DFT results

r2SCAN+rVV10 with HSE06 band edges predicts that Pnma LaAsTe(001) on Pnnm OsSb2(010) (remark: this method missed its lab check) has a valence band lineup (LaAsTe measured from OsSb2) of 0.41 eV.

r2SCAN predicts that the Y-Mg-Zr-Au compound YMg2ZrAu4 (P4/mmm) has an EFG tensor eigenvalue Vzz for Au of 4.83 ×10²¹ V/m², an asymmetry parameter of the electric field gradient at Au of 0.82, an Au quadrupolar coupling constant CQ (absolute value) of 63.9 MHz and a frequency of the uppermost Au NQR line of 35.3 MHz.

r2SCAN + SOC gives p-type transport in C3H11AlOSi (C2/c) (remark: The holes are so heavy that they may hop rather than move in bands, which the calculation assumes) a highest power factor normalised by the relaxation time at room temperature of 9.7 ×10¹⁰ W/(m K² s), a highest power factor normalised by the relaxation time at 600 K of 15 ×10¹⁰ W/(m K² s) and a highest power factor normalised by the relaxation time at 900 K of 15 ×10¹⁰ W/(m K² s).

HSE06 predicts that CsV2Br8 (cesium vanadium bromide) (P-1) has a max abs(m) in V atomic spheres of 1.78 μ_B.

r2SCAN + SOC gives MoMnGaC (molybdenum manganese gallium carbide) (P-6m2) a Mn orbital magnetic moment (spin quantization axis along c) of 0.018 μ_B and a m_orb(Mn) for M ∥ a of 0.025 μ_B.

r2SCAN with HSE06 band edges gives Ge vacancy in Zn2GeSiN4 (I-4) a number of unpaired spins in charge state -2 of 2.

r2SCAN+rVV10 with HSE06 band edges gives Pnma PbCl2(001) on P6322 BaAl2O4(0001) (remark: this method missed its lab check) a conduction band lineup (PbCl2 measured from BaAl2O4) of -1.49 eV.

r2SCAN with HSE06 band edges predicts that In on Ti's site in In2TiO5 (Pnma) has a dFC (electron capture, initial charge state 0) of 1.02 eV.

r2SCAN gives the Hf-Zr-Mo-Pt compound HfZrMoPt (P4mm) an EFG tensor eigenvalue Vzz for Hf of 7.58 ×10²¹ V/m², a Hf quadrupolar coupling constant CQ (absolute value) of 617 MHz and a frequency of the uppermost Hf NQR line of 132 MHz.

r2SCAN+rVV10 shifted to the HSE06 gap gives C15H10N4 (P-1) a limiting efficiency of a 0.5-micrometre-thick solar cell based on the direct absorption spectrum of 23.7 %.

r2SCAN+rVV10 predicts that P-3m1 CaZn2P2(0001) on Fd-3m Si(111) has a work of interfacial separation of 1.45 J/m² and an interfacial dipole of -0.58 eV.

r2SCAN with hybrid band edges gives amorphous Ti0.8Si0.2O1.71N0.19 on a 4H-SiC substrate (remark: a learned potential made the glass; this method failed a lab check: barrier for electrons) a conduction band offset (Ti0.8Si0.2O1.71N0.19 relative to 4H-SiC) of -0.123 eV.

r2SCAN+rVV10 predicts that (O2)RhF5 (C2/m) has a calculated band gap of the insulating spin channel of 0.67 eV.

HSE06 + SOC predicts that n-type carriers in Cs2MgFe(CN)6 (Fm-3m) has a highest power factor normalised by the relaxation time at room temperature of 17 ×10¹⁰ W/(m K² s), a highest power factor normalised by the relaxation time at 600 K of 49 ×10¹⁰ W/(m K² s) and a highest power factor normalised by the relaxation time at 900 K of 71 ×10¹⁰ W/(m K² s).

r2SCAN gives the Ta-Mn compound Ta8Mn (I4/mmm) a θCW of 585 K.

r2SCAN predicts that the Sr-Pt-Ag compound Sr6Pt2Ag (P-31m) has an EFG tensor eigenvalue Vzz for Ag of -0.17 ×10²¹ V/m².

r2SCAN predicts that the Cr-Ni compound CrNi4 (Immm) has a formation energy per atom of 0.04 eV per atom.

r2SCAN predicts that the 193Ir Mössbauer parameters of Co-Ir compound CoIr (P-6m2) has a ΔEQ(Ir) of -0.07 mm/s, an EFG tensor eigenvalue Vzz for Ir of -0.45 ×10²¹ V/m² and an asymmetry parameter of the electric field gradient at Ir of 0.00.

r2SCAN + SOC gives MnTiS4 (P2/m) a m_orb(Mn) for M ∥ b of 0.004 μ_B and an orbital contribution to the Mn magnetic moment with spins oriented along [1 0 0.24] of 0.003 μ_B.

r2SCAN predicts that Sm3Ir2Si2 (samarium iridium silicide) (Cmcm) has a formation energy per atom of -1.02 eV per atom.

r2SCAN + SOC predicts that YMnRuSi2 (yttrium manganese ruthenium silicide) (I-4m2) has an Y orbital magnetic moment (spin quantization axis along c) of 0.003 μ_B, a Mn orbital magnetic moment (spin quantization axis along c) of 0.030 μ_B, a m_orb(Y) for M ∥ a of 0.001 μ_B and a m_orb(Mn) for M ∥ a of 0.030 μ_B.

r2SCAN0 gives CsVO3 (cesium vanadium oxide) (Pbcm) a formation energy per atom of -2.55 eV per atom.

r2SCAN gives Y2AuSn (P21/m) an EFG tensor eigenvalue Vzz for Au of 14.5 ×10²¹ V/m², an asymmetry parameter of the electric field gradient at Au of 0.72, an Au quadrupolar coupling constant CQ (absolute value) of 192 MHz and a frequency of the uppermost Au NQR line of 104 MHz.

r2SCAN + SOC gives the Fe-Ni-Zn compound FeNi4Zn (C2/m) an orbital contribution to the Fe magnetic moment with spins oriented along [1 0 0.53] of 0.057 μ_B and a m_orb(Fe) for M ∥ b of 0.046 μ_B.

r2SCAN with HSE06 band edges gives antisite hafnium on the strontium sublattice in orthorhombic SrHfO3 (Pnma) a (2+/+) CTL below the CBM of 0.60 eV.

r2SCAN predicts that Fe6Al5Ge (iron aluminum germanide) (P2/m) has an energy above the convex hull of 59 meV atom⁻¹, a density of states at the Fermi energy of 0.26 per eV per atom and a bare Sommerfeld coefficient of 7.4 mJ/(mol K²).

r2SCAN + SOC gives the Ti-Fe-Ni compound TiFeNi6 (P4/mmm) a Fe orbital magnetic moment (spin quantization axis along c) of 0.051 μ_B and a m_orb(Fe) for M ∥ a of 0.051 μ_B.

r2SCAN gives the Fe-Ni-Ir compound Fe3NiIr4 (I4/mmm) an Ir quadrupolar coupling constant CQ (absolute value) of 223 MHz and a frequency of the uppermost Ir NQR line of 114 MHz.

r2SCAN + SOC gives Bi4GeTe6S (P-3m1) (remark: The undoped crystal's own electrons and holes change the coefficient by 10 μV/K or more up to 10¹⁹ per cm³ at 300 K, up to 10²⁰ at 600 K and up to 10²⁰ at 900 K, and the second set's often at heavier doping and lower temperature too. Those values, of which some even have their sign reversed, hang on the gap, and on giving electrons and holes the same relaxation time. r2SCAN can close a real gap. HSE06 gives these bands a gap of 0.06 eV) a Seebeck coefficient Sa of the undoped material at room temperature of -23 μV K⁻¹, a Seebeck coefficient Sa of the undoped material at 600 K of -27 μV K⁻¹, a Seebeck coefficient Sa of the undoped material at 900 K of -48 μV K⁻¹, a c-axis Seebeck coefficient αc (undoped, T = 300 K) of 39 μV K⁻¹, a c-axis Seebeck coefficient αc (undoped, T = 600 K) of 258 μV K⁻¹ and a c-axis Seebeck coefficient αc (undoped, T = 900 K) of 187 μV K⁻¹.

r2SCAN predicts that Ba6AuAs (barium gold arsenide) (P-31c) has a gold site moment of -0.08 μ_B.

DD-RSH-CAM gives a tungsten atom occupying a tantalum lattice site in Ta2Pt3Se8 (tantalum platinum selenide) (Pbam) (remark: further charges may be stable) a (+/0) CTL above the VBM of 0.88 eV and a (+/0) CTL below the CBM of 0.31 eV.

r2SCAN + SOC gives KFeMo2O8 (potassium iron molybdenum oxide) (P-3m1) a m_orb(Fe) for M ∥ a of 0.010 μ_B and an orbital contribution to the Fe magnetic moment with spins oriented along [0.50 1 0.08] of 0.010 μ_B.